Simulation summary

compound  symmetry  case  expt.  functional  calculated electronic band gap [eV]
α-magnesium hydride  -  +2.25% shear strain between [001] and [100]  -  DFT (PBEsol)  3.44
LaHg₂  #191  -  -  DFT (PBEsol)  0.00
RbCl (rubidium chloride)  #166  -  RbCl (rocksalt, Fm-3m): band gap 8.2 eV (80 K, direct, Γ15(3/2)-Γ1 interband threshold, optical absorption)  HSE06@PBE  6.44
NaNbS₂  #194  -  -  DFT (PBEsol)  0.57